MS-PBEl gives substitutional tin on the antimony site (SnSb) in Pd2SbTe3 [P-3] (1/6 substitution) (remark: doubtful: it includes the strain energy of another functional's geometry) an energy of substitution of -0.1 eV. optB86b-vdW predicts that substitutional bromine on the sulfur site (BrS) (site 1 of 2) in HgSnS2 [P3m1] (1/18 substitution) (remark: doubtful: it includes the strain energy of another functional's geometry) has an energy of substitution of 0.0 eV. optPBE-vdW gives substitutional mercury on the thallium site (HgTl) in In2TlRbI4 [P2/m] (1/4 substitution) (remark: doubtful: it includes the strain energy of another functional's geometry) an energy of substitution of 1.6 eV. r²SCAN gives B substituting for C (site 1 of 2) in Na2Ca2C3O9 [Amm2] (1 in 6) an energy of substitution of -0.4 eV. r2SCAN+SOC predicts that substitutional carbon on the phosphorus site (C_P) in V2BaP2 [I4/mmm] (1/10 substitution) has an energy of substitution of 1.8 eV. r²SCAN predicts that substitutional molybdenum on the tantalum site (MoTa) in BiTa3K4O12 [Im-3m] (1/6 substitution) (remark: doubtful) has an energy of substitution of 3.6 eV. HSE06 gives substitutional cadmium on the thallium site (CdTl) (next to 2 At and 4 Br) in Tl4Br3At [Cmmm] (1/16 substitution) (remark: doubtful: it includes the strain energy of another functional's geometry) an energy of substitution of 1.4 eV. HSE06 predicts that substitutional tantalum on the titanium site (TaTi) (site 2 of 3) in Ti10Ge7 [P-31m] (1/20 substitution) has an energy of substitution of 0.3 eV. GGA-PBEsol predicts that substitutional cobalt on the platinum site (CoPt) in Ga2Ni5Pt [I4/mmm] (1/4 substitution) has an energy of substitution of 0.6 eV. optB88-vdW gives substitutional antimony on the tin site (SbSn) in Sn2ZnPt9 [P4/mmm] (1/8 substitution) (remark: doubtful: it includes the strain energy of another functional's geometry) an energy of substitution of 0.5 eV. AM05 gives substitutional strontium on the calcium site (SrCa) in In2CuCa [Cmcm] (1/8 substitution) (remark: doubtful: it includes the strain energy of another functional's geometry) an energy of substitution of 0.1 eV. GGA-PBEsol gives Pb substituting for Ca in Ca2Ga2O5 [Ima2] (1 in 8) an energy of substitution of 4.6 eV. SOGGA11 gives substitutional aluminum on the germanium site (AlGe) (10-fold site) in Ti3HfGe2Si6 [C2] (1/6 substitution) (remark: doubtful: it includes the strain energy of another functional's geometry) an energy of substitution of 0.3 eV. TM predicts that Te substituting for S (site 2 of 2) in Cd2Zn2S3Se [Fmm2] (1 in 12) (remark: doubtful: it includes the strain energy of another functional's geometry) has an energy of substitution of 1.0 eV. HSE06 gives substitutional selenium on the sulfur site (SeS) in Hg2STe [I-42d] (1/8 substitution) an energy of substitution of -0.2 eV. rVV10 gives substitutional aluminum on the tin site (AlSn) in Sn2TaS4Se2 [P-3m1] (1/8 substitution) an energy of substitution of -1.2 eV. r2SCAN+rVV10 gives substitutional zinc on the antimony site (ZnSb) (5-fold site) in stibnite (Sb2S3) (1/16 substitution) an energy of substitution of 0.4 eV. GGA-PBEsol gives substitutional strontium on the barium site (SrBa) in SnZnBa2 [Fm-3m] (1/16 substitution) an energy of substitution of 0.0 eV. BEEF-vdW gives substitutional lutetium on the yttrium site (LuY) in ZnCo3Y2Ge4 [C222] (1/6 substitution) (remark: doubtful: it includes the strain energy of another functional's geometry) an energy of substitution of 0.4 eV. rev-vdW-DF2 predicts that Pb substituting for Mo in W3Mo [C2/m] (1 in 8) (remark: doubtful: it includes the strain energy of another functional's geometry) has an energy of substitution of 3.5 eV. MACE-MPA-0 (machine-learned potential) predicts that substitutional tungsten on the copper site (WCu) in CuBC4N4 [P-43m] (1/4 substitution) has an energy of substitution of 2.1 eV. PET-MAD-S 1.6 (machine-learned potential) predicts that substitutional indium on the aluminum site (InAl) in AlGa3Sb4 [C2221] (1/4 substitution) has an energy of substitution of 0.1 eV. GGA-PBEsol predicts that substitutional germanium on the cadmium site (GeCd) in Zn2CdMgO4 [I-4] (1/5 substitution) (remark: doubtful) has an energy of substitution of 0.2 eV. OFR2 predicts that substitutional strontium on the calcium site (SrCa) in 6R-CaSi2 [R-3m] (1/8 substitution) (remark: doubtful: it includes the strain energy of another functional's geometry) has an energy of substitution of 0.1 eV.